formula	symmetry	case	functional	result	expt.
In2Ga2SSe3	P3m1	-	PBE+D3(BJ)	C13 10.88 GPa; C33 37.48 GPa; C44 8.85 GPa	-
trigonal K₂AgI₃	P-3m1, #164	-	DFT (LDA)	C13 20.83 GPa; C33 33.44 GPa; C44 16.16 GPa; ν (Hill average) 0.345	-
HfNbC2	P4/mmm	-	DFT (r2SCAN)	C13 124.6 GPa; C33 604.2 GPa; C44 188.6 GPa; ν (Hill average) 0.206; longitudinal wave speed cL in a polycrystal 7.328 km s⁻¹; speed of sound (shear waves, polycrystal) 4.458 km s⁻¹	-
trigonal GeSe₂	P-3m1, #164	-	PBE+D3(BJ)	C13 24.01 GPa; C33 26.54 GPa; C44 10.07 GPa; ν (Hill average) 0.295	-
rhombohedral LiTlF₄	R-3m, #166	-	DFT (PBE)	C13 41.42 GPa; C33 72.42 GPa; C44 32.35 GPa; ν (Hill average) 0.374; longitudinal wave speed cL in a polycrystal 3.584 km s⁻¹; speed of sound (shear waves, polycrystal) 1.608 km s⁻¹	-
tetragonal ordered PbS₀.₂Te₀.₈	I4/mmm, #139	-	DFT (PBE)	C13 7.38 GPa; C33 103.0 GPa; C44 13.07 GPa; ν (Hill average) 0.252; longitudinal wave speed cL in a polycrystal 3.019 km s⁻¹; speed of sound (shear waves, polycrystal) 1.739 km s⁻¹	-
rhombohedral ordered Sc₀.₅In₀.₅N	R-3m, #166	-	DFT (r2SCAN)	C13 98.50 GPa; C33 379.3 GPa; C44 92.24 GPa; ν (Hill average) 0.255; longitudinal wave speed cL in a polycrystal 7.394 km s⁻¹; speed of sound (shear waves, polycrystal) 4.238 km s⁻¹	-
NbC	P63/mmc	on the lattice of NbN	DFT (PBEsol)	C13 318.8 GPa; C33 662.7 GPa; C44 175.1 GPa; ν (Hill average) 0.321; longitudinal wave speed cL in a polycrystal 8.619 km s⁻¹; speed of sound (shear waves, polycrystal) 4.428 km s⁻¹	unstrained NbC (Fm-3m): Poisson's ratio 0.229
tetragonal In₂Te₅	I4/m, #87	-	DFT (PBEsol)	C13 8.41 GPa; C33 53.81 GPa; C44 12.15 GPa; ν (Hill average) 0.193; longitudinal wave speed cL in a polycrystal 2.544 km s⁻¹; speed of sound (shear waves, polycrystal) 1.569 km s⁻¹	-
L10 PdPt	P4/mmm, #123	-	BLYP	C13 144.2 GPa; C33 187.2 GPa; C44 44.28 GPa; ν (Hill average) 0.399; longitudinal wave speed cL in a polycrystal 3.697 km s⁻¹; speed of sound (shear waves, polycrystal) 1.514 km s⁻¹	-
rhombohedral BiIn₃O₆	R3, #146	-	DFT (PBEsol)	C13 101.7 GPa; C33 168.7 GPa; C44 52.85 GPa; ν (Hill average) 0.339; longitudinal wave speed cL in a polycrystal 5.214 km s⁻¹; speed of sound (shear waves, polycrystal) 2.573 km s⁻¹	-
tetragonal Na₂MgF₄	I4/mmm, #139	-	PBE+D3(BJ)	C13 32.37 GPa; C33 111.6 GPa; C44 27.53 GPa; ν (Hill average) 0.262; longitudinal wave speed cL in a polycrystal 6.112 km s⁻¹; speed of sound (shear waves, polycrystal) 3.473 km s⁻¹	-
PbSi3C4	P3m1	-	DFT (PBEsol)	C13 62.07 GPa; C33 443.7 GPa; C44 103.6 GPa	-
tetragonal NbRu₂Al	P4/mmm, #123	-	DFT (LDA)	C13 166.0 GPa; C33 444.5 GPa; C44 108.8 GPa; ν (Hill average) 0.295; longitudinal wave speed cL in a polycrystal 6.596 km s⁻¹; speed of sound (shear waves, polycrystal) 3.559 km s⁻¹	-
trigonal PdPtTe₂	P-3m1, #164	-	DFT (PBEsol)	C13 95.25 GPa; C33 183.6 GPa; C44 18.81 GPa; ν (Hill average) 0.415; longitudinal wave speed cL in a polycrystal 3.776 km s⁻¹; speed of sound (shear waves, polycrystal) 1.438 km s⁻¹	-
trigonal LuYO₃	P3m1, #156	-	DFT (LDA)	C13 116.6 GPa; C33 205.0 GPa; C44 100.8 GPa; ν (Hill average) 0.349; longitudinal wave speed cL in a polycrystal 5.461 km s⁻¹; speed of sound (shear waves, polycrystal) 2.629 km s⁻¹	-
tetragonal Zn₄TeSe₂S	P-42m, #111	-	DFT (PBEsol)	C13 51.74 GPa; C33 87.95 GPa; C44 38.82 GPa; ν (Hill average) 0.306; longitudinal wave speed cL in a polycrystal 4.398 km s⁻¹; speed of sound (shear waves, polycrystal) 2.326 km s⁻¹	-
rhombohedral InGaSeTe	R3m, #160	-	PBE+D3(BJ)	C13 12.48 GPa; C33 34.47 GPa; C44 11.40 GPa	-
tetragonal ordered Nb₀.₅Ta₀.₅C	P4/mmm, #123	-	DFT (PBE)	C13 102.0 GPa; C33 757.5 GPa; C44 186.1 GPa; ν (Hill average) 0.205; longitudinal wave speed cL in a polycrystal 7.527 km s⁻¹; speed of sound (shear waves, polycrystal) 4.586 km s⁻¹	-
PbTiI6	R3	-	PBE+D3(BJ)	C13 6.39 GPa; C33 22.80 GPa; C44 8.11 GPa; ν (Hill average) 0.255	-
tetragonal ordered Al₀.₅Ga₀.₅As	P4/mmm, #123	-	DFT (PBEsol)	C13 48.74 GPa; C33 159.3 GPa; C44 8.57 GPa; ν (Hill average) 0.380	-
trigonal RuMoN₂	P-3m1, #164	-	revPBE	C13 246.3 GPa; C33 616.6 GPa; C44 146.3 GPa; ν (Hill average) 0.352; longitudinal wave speed cL in a polycrystal 7.049 km s⁻¹; speed of sound (shear waves, polycrystal) 3.371 km s⁻¹	-
tetragonal NbTiN₂	P4/mmm, #123	-	DFT (PBEsol)	C13 135.5 GPa; C33 703.8 GPa; C44 129.5 GPa; ν (Hill average) 0.269; longitudinal wave speed cL in a polycrystal 8.836 km s⁻¹; speed of sound (shear waves, polycrystal) 4.971 km s⁻¹	-
trigonal HfTe₂	P-3m1, #164	-	DFT (LDA)	C13 18.11 GPa; C33 63.27 GPa; C44 24.11 GPa	-
trigonal ordered ZnSe₀.₅Te₀.₅	P3m1, #156	-	vdW-DF-C09	C13 42.82 GPa; C33 118.7 GPa; C44 20.16 GPa; ν (Hill average) 0.341; longitudinal wave speed cL in a polycrystal 4.148 km s⁻¹; speed of sound (shear waves, polycrystal) 2.036 km s⁻¹	-
rhombohedral YGaN₂	R-3m, #166	-	optB88-vdW	C13 89.00 GPa; C33 329.9 GPa; C44 60.04 GPa; ν (Hill average) 0.387; longitudinal wave speed cL in a polycrystal 6.004 km s⁻¹; speed of sound (shear waves, polycrystal) 2.583 km s⁻¹	-
rhombohedral PbSi₄C₅	R3m, #160	-	GFN1-xTB (tight binding)	C13 74.47 GPa; C33 399.4 GPa; C44 90.88 GPa; ν (Hill average) 0.240; longitudinal wave speed cL in a polycrystal 8.050 km s⁻¹; speed of sound (shear waves, polycrystal) 4.710 km s⁻¹	-
trigonal VSSe	P3m1, #156	-	PBE+D3(BJ)	C13 12.05 GPa; C33 52.95 GPa; C44 24.39 GPa	-
tetragonal Ga₂AlSb₃	I-4m2, #119	-	r2SCAN+D3(BJ)	C13 41.26 GPa; C33 88.76 GPa; C44 43.47 GPa; ν (Hill average) 0.249; empirically estimated Vickers hardness 5.226 GPa; longitudinal wave speed cL in a polycrystal 4.477 km s⁻¹	-
trigonal In₂AlP₂As	P3m1, #156	-	DFT (r2SCAN)	C13 38.33 GPa; C33 139.4 GPa; C44 32.24 GPa; ν (Hill average) 0.277; empirically estimated Vickers hardness 5.549 GPa; longitudinal wave speed cL in a polycrystal 5.209 km s⁻¹	-
trigonal Sc₂AlN₃	P-3m1, #164	-	DFT (r2SCAN)	C13 93.32 GPa; C33 505.2 GPa; C44 149.7 GPa; ν (Hill average) 0.217; longitudinal wave speed cL in a polycrystal 10.20 km s⁻¹; speed of sound (shear waves, polycrystal) 6.128 km s⁻¹	-